First-principles data

With r2SCAN meta-GGA, we obtain for ordered Sn₀.₅Ge₀.₅ [C2/m, No. 12] a d_min(Ge–first shell) of 2.588 Å and a longest center-to-vertex distance in the Ge coordination polyhedron of 2.588 Å. With r2SCAN meta-GGA, we obtain for Rh₅Ge [C2/m, No. 12] a d_min(Ge–first shell) of 2.674 Å and a longest center-to-vertex distance in the Ge coordination polyhedron of 2.711 Å. Calculations on Si₄C₃Ge [Pm, No. 6] with DFT (PBEsol) yield a d_min(Ge–first shell) of 2.250 Å and a longest center-to-vertex distance in the Ge coordination polyhedron of 2.282 Å. Calculations on Ge₃As₂Sb [C2/m, No. 12] with HSE06+D3 yield a d_min(Ge–first shell) of 2.438 Å and a longest center-to-vertex distance in the Ge coordination polyhedron of 2.656 Å. Calculations on Hf₂PtGe [P2₁/m, No. 11] with r2SCAN meta-GGA yield a d_min(Ge–first shell) of 2.609 Å and a longest center-to-vertex distance in the Ge coordination polyhedron of 3.073 Å. Calculations on Si₂GeC₃ [Cm, No. 8] with r2SCAN meta-GGA yield a d_min(Ge–first shell) of 1.934 Å and a longest center-to-vertex distance in the Ge coordination polyhedron of 1.983 Å. With r2SCAN meta-GGA, we obtain for Sc6SnGeS4 [C2/m] a d_min(Ge–first shell) of 2.708 Å and a longest center-to-vertex distance in the Ge coordination polyhedron of 2.752 Å. Calculations on La₄FeCuCo₂Ge₈ [Cm, No. 8] with r2SCAN meta-GGA yield a d_min(Ge–first shell) of 2.287 Å and a longest center-to-vertex distance in the Ge coordination polyhedron of 2.604 Å.